Calculated properties

* L12 Pt3Ag [Pm-3m]: GGA-PBEsol (remark: doubtful) mean Fermi velocity 4.041 10⁵ m/s
* hcp Zn, ε = +2% along [0001], all other strain components zero: r²SCAN (remark: doubtful) mean Fermi velocity 14.97 10⁵ m/s, energy relative to the unstrained cell 2.619 meV/atom
* rhombohedral PdCoOS [R3m], -2% isotropic strain within the (11-20) plane: GGA-PBEsol mean Fermi velocity 3.066 10⁵ m/s, energy relative to the unstrained cell 11.78 meV/atom, mean in-plane stress, positive in tension -7.675 GPa
* rock-salt AgF, +1.5% isotropic strain within the (001) plane: WC mean Fermi velocity 2.152 10⁵ m/s
* rhombohedral CuBiO2 [R-3m], using the NaBiO2 cell parameters: WC mean Fermi velocity 2.348 10⁵ m/s
* cubic ordered Mo0.25W0.75 [Fm-3m], using the Nb3Mo cell parameters: LDA (VWN) (remark: doubtful) mean Fermi velocity 4.804 10⁵ m/s
* hexagonal SiPd [P6_3/mmc]: GGA-PBEsol (remark: doubtful) mean Fermi velocity 7.376 10⁵ m/s
* rhombohedral PtCoOSe [R3m], uniaxial [1-100] strain of +2.25%: GGA-PBEsol mean Fermi velocity 2.978 10⁵ m/s